Within DFT (r2SCAN), a substitutional Ga impurity at the Ta site (Ga_Ta) in tantalum hemicarbide (Ta₂C) (P3̄m1) is found to have a net Bader charge of gallium of 0.10 e, a μ(Ga) of 0 μ_B, a trace of the relaxation volume tensor of -1.1 Å^3, a minimum Ga-C distance of 2.45 Å and a minimum Ga-Ta distance of 2.79 Å.
A neutral vacant Al site (Va_Al) in IrAl (Pm3̄m) was studied in DFT (r2SCAN) (remark: not checked against measurements; the ideal crystal is unstable in this method), where its E_f (bulk Al reference) equals 1.37 eV.
Within HSE06 on r2SCAN geometries, Si_Al at a perfect a-type screw dislocation in the basal plane in aluminum nitride (AlN) (P6₃mc) (Burgers vector 1/3⟨11-20⟩, line along ⟨11-20⟩, core structure: shuffle set, in the middle of a six-membered ring, one defect per 12.4 Å of line) (remark: the same calculation in r2SCAN missed its lab check in Si) is found to have a segregation energy to the dislocation with EF at VBM + 0.27 eV, sign chosen so that positive means attraction of 0.13 eV and a segregation energy to the dislocation with EF at VBM + 5.28 eV, sign chosen so that positive means attraction of 2.62 eV.
A substitutional vanadium impurity at the Ti site in anatase (titanium dioxide) (net spin 0 μB at charge +1 and 1 μB at charge 0) was studied in HISS + one-dimensional multiphonon theory with HSE06 coupling (remark: the carrier changes its orbital on the way; from an extrapolated curve; such values missed their lab check badly, and real capture can be far faster), where its electron-capture cross section of the +1 charge state at 300 K, direct multiphonon process equals 9.9e-17 cm².
Within hybrid DFT (HSE06), t-phase Hf₀.₇₅Zr₀.₂₅O₂ (P42/nmc) with 6.25% Al (cation-site basis) and 1.56% compensating O vacancies (O-site basis) (stress-free, one quasi-random Hf23Zr7Al2O63 cell) (remark: not checked against measurements; the tetragonal cell is distorted, and is tetragonal only on average) is found to have a shortest edge length of the pseudo-cubic unit cell of 5.060 Å, an intermediate pseudocubic lattice parameter of 5.062 Å and a longest pseudocubic lattice parameter of 5.183 Å.
Within harmonic transition-state theory on r2SCAN+rVV10//rev-vdW-DF2, the C54-TiSi₂(111) surface step SiH₃CH₃(a) → SiH₂CH₃(a) + H(a) (Si-terminated, 10.3 CH₃/nm² preadsorbed) (1.36 nm² cell) (remark: the same calculation in rev-vdW-DF2 missed its lab check on clean surfaces' barriers; the layer has a lower arrangement that the search missed; the barrier may be too high, as the path starts above the reactants' lowest state; the surface itself rearranges; counts from the reactant's rearranged layer; may include a further rebuilding of the surface) is found to have a common logarithm of the reaction probability per surface collision from the gas phase at 300 °C, layer blocking not included of -22.4.
Within transition-state theory on RPBE, the isolated Al adatom on Ni(111) at an A step (square microfacet) (remark: the same calculation in r2SCAN+rVV10 missed its lab check on barriers; only a scale, as the barrier is under 3 kT) is found to have a hop frequency per pathway on the terrace at 25 °C of 2.3e+11 s⁻¹, a hop frequency per pathway on the terrace at 100 °C of 3.8e+11 s⁻¹, a hop frequency per pathway on the terrace at 250 °C of 6.8e+11 s⁻¹ and a hop frequency per pathway on the terrace at 400 °C of 9.4e+11 s⁻¹.
diffusion of the pair of substitutional Al and a vacancy on Si sites along the (103)[010] symmetric tilt grain boundary in C11b WSi2 was studied in DFT (r2SCAN) (remark: not checked against measurements), where its E_segr vs the same defect in bulk WSi₂ (<0 = bound) equals -1.50 eV.